Compound & Symmetry & Case & Theory & Remark & Result & expt. \\
\hline
LaVO4 & I41/a, #88 & pressure: 1.5 GPa & PBEsol & - & relative enthalpy ΔH vs. the I41/amd polymorph 9.810 meV per atom & - \\
BaPt2Cd2 & I4/mmm, #139 & pressure: 3 GPa & HSE06 & - & cell volume per atom 23 Å3/atom & - \\
In3NbS4 & I-43m & - & r2SCAN+rVV10 & - & calculated smallest direct gap 2.039 eV & - \\
Y3CoNi2 & P4/mmm, #123 & - & PBEsol+SOC & - & density of states within about 0.2 eV of the Fermi energy 0.650 states/eV per atom; max. atomic spin moment ms 0.761 μ_B; largest single-atom μ_orb (magnitude) 0.056 μ_B & - \\
RbBiSe2 & R-3m & - & r2SCAN & - & electron effective mass m* 0.20 m0 & - \\
Ta2O5 & Cmmm, #65 & pressure: 9 GPa & HSE06 & - & calculated VBM–CBM gap 3.8 eV & Ta2O5 (phase not stated) at ambient pressure: band gap 4.0 eV \\
Hf2ZnN & R-3m & -2.4% biaxial strain in the (0001) plane & PBEsol & - & cell volume per atom 15 Å3/atom & - \\
WPt2Cu & P4/mmm, #123 & - & rev-vdW-DF2 & - & ΔHf -0.3 eV per atom & - \\
MnGaSi & I4/mmm, #139 & - & PET-OMat-S (machine-learned potential) & without LO-TO splitting & maximum zone-center phonon frequency (no LO-TO splitting) 432 cm⁻¹ & - \\
TaSe2 & R-3m, #166 & ε_biax = +3% in the (0001) plane & r2SCAN+D3(BJ) & without LO-TO splitting & maximum zone-center phonon frequency (no LO-TO splitting) 254 cm⁻¹ & - \\
MgRhZn & Amm2, #38 & biaxially strained by +3% in the (100) plane, cell otherwise fixed & r2SCAN+rVV10 & - & density of states within about 0.2 eV of the Fermi energy 0.254 states/eV per atom & - \\
YGa6AlN8 & P-42m, #111 & - & PET-OMAD-S (machine-learned potential) & without LO-TO splitting & maximum zone-center phonon frequency (no LO-TO splitting) 721 cm⁻¹ & - \\